Calculated properties

At the r²SCAN+rVV10 level, MgY$_{2}$Te$_{4}$ in C2/m, No. 12 shows a K/G of 1.81, a compressional wave velocity of 3.62 km/s, a shear wave velocity of 2.04 km/s, an average sound velocity of 2.27 km/s, a characteristic Debye temperature Θ of 213 K and a minimum phonon thermal conductivity of 0.42 W m⁻¹ K⁻¹.
According to r2SCAN, PuZnRa$_{2}$O$_{6}$ in Fm$\bar{3}$m, No. 225 has an electron effective mass of 9.80 m₀.
At the r²SCAN+U level, RuCo$_{2}$Sr$_{6}$O$_{12}$ in C2/m, No. 12 shows a magnetization M of 0.29 μB per atom.
According to r²SCAN+rVV10, C11H7NO6 in P-1 has a calculated E$_{gap}$ of 2.18 eV.
According to r2SCAN, AlGa$_{3}$Ni$_{9}$Mn$_{3}$ in Pm$\bar{3}$m, No. 221 has a manganese 3d occupation number per atom of 5.6, an E$_{F}$-referenced center of mass of the occupied Mn 3d partial DOS of -3.08 eV, a nickel 3d occupation number per atom of 8.9, an E$_{F}$-referenced center of mass of the occupied Ni 3d partial DOS of -2.32 eV, a gallium 4s occupation number per atom of 1.3 and an E$_{F}$-referenced center of mass of the occupied Ga 4s partial DOS of -7.87 eV.
At the r²SCAN+rVV10 level, Ag3SnTe4 in Pmn21 shows a DOS at the Fermi level (SOC included) of 0.44 per eV per atom.
At the r2SCAN level, ZnSrPF in P4/nmm, No. 129 shows an electron effective mass in the ab plane of 0.19 m₀ and an effective mass of electrons along the crystallographic c axis of 2.2 m₀.
According to r2SCAN, Y3Pt4Ge4 in Immm has a g(E$_{F}$) of 0.34 per eV per atom.
According to r2SCAN, Sr3Zn2Ga4 in P-6m2 has a strontium 4d density of states at the Fermi energy per eV per strontium atom of 0.60, a zinc 3d density of states at the Fermi energy per eV per zinc atom of 0.012, a gallium 4s density of states at the Fermi energy per eV per gallium atom of 0.012 and a gallium 4p density of states at the Fermi energy per eV per gallium atom of 0.55.
At the r2SCAN level, Ga$_{2}$Ni in Fm$\bar{3}$m, No. 225 shows a 450 nm reflectance of 47 %, a 550 nm reflectance of 47 %, a 633 nm reflectance of 58 % and a 650 nm reflectance of 61 %.
At the r2SCAN level, Y$_{3}$Rh$_{9}$Si$_{2}$Bi$_{3}$ in P$\bar{6}$2m, No. 189 shows an enthalpy of formation of -0.74 eV atom⁻¹.
At the r2SCAN level, Zn$_{3}$Ag in Cmcm, No. 63 shows an absorptive part of the interband relative permittivity at 3 eV of 13 and an absorptive part of the interband relative permittivity at 5 eV of 2.4.
According to HSE06, AcSr$_{2}$NaTe$_{4}$ in P2/m, No. 10 has a calculated E$_{gap}$ of 1.83 eV.
At the r2SCAN level, LaCa$_{2}$SbO$_{6}$ in Pc, No. 7 shows a ⟨q$_{Bader}$⟩(Ca) of 1.59 e, a ⟨q$_{Bader}$⟩(La) of 2.15 e, a ⟨q$_{Bader}$⟩(Sb) of 3.03 e and a ⟨q$_{Bader}$⟩(O) of -1.39 e.
According to GW (G0W0@r²SCAN), BiSbTe$_{3}$ in P2$_{1}$/m, No. 11 has a calculated E$_{g}$^dir of 0.97 eV, a quasiparticle weight at the valence band maximum of 0.76, a QP renormalization factor Z$_{CBM}$ of 0.77, a calculated electronic band gap E$_{g}$ with SOC included of 0.43 eV and a calculated lowest direct energy gap with spin–orbit effects of 0.59 eV.
At the r2SCAN level, Ni$_{5}$S$_{4}$ in I$\bar{4}$2m, No. 121 shows a ⟨q$_{Bader}$⟩(Ni) of 0.50 e and a ⟨q$_{Bader}$⟩(S) of -0.63 e.